r²SCAN run on InGa2Al3P6 (#115), at 1.5 GPa finished: κl,avg (300 K) = 34.20 W/m-K, phonon thermal conductivity perpendicular to the c-axis at 300 K = 40.40 W/m-K, κL along the c axis at 300 K = 21.81 W/m-K, κl,avg (300 K, no isotope scattering) = 34.74 W/m-K
r2SCAN+D3(BJ)-ATM run on NbRhPtZn (#22) finished: mean atomic volume = 14.8 Å^3/atom